| Crystal | Symmetry | Case | Method | Remark | Net spin on all the Ba atoms [electrons] | Net spin on all the Hf atoms [electrons] | Net spin on all the O atoms [electrons] |
|---|---|---|---|---|---|---|---|
| monoclinic hafnium(IV) oxide | P21/c | hafnium-site barium next to an oxygen vacancy (Ba_{Hf}–V_{O}), q = +1, S = 1/2, 3-fold coordinated O site with a mean Hf–O distance of 2.08 Å, approximate C1 symmetry | DD-PBE0 on HSE06 geometries | this charge is never the stable one | 0.03 | -0.03 | 1.00 |